* Ti3ZrMg4O12 (P-1, no. 2): TPSSh (remark: doubtful: it includes the strain energy of another functional's geometry) MgTiO3–MgZrO3 mixing energy (Pnma endmembers as reference) 9.715 meV/atom
* TiZrMg2O6 (P2_1/c, no. 14): MACE-MPA-0 (machine-learned potential) (remark: doubtful: the cell and its end members may not have kept one structure) MgTiO3–MgZrO3 mixing energy (Pnma endmembers as reference) 11.34 meV/atom
* Mg4Zr3TiO12 (P-1): DFT (LDA) (remark: doubtful: it includes the strain energy of another functional's geometry) MgTiO3–MgZrO3 mixing energy (Pnma endmembers as reference) 9.829 meV/atom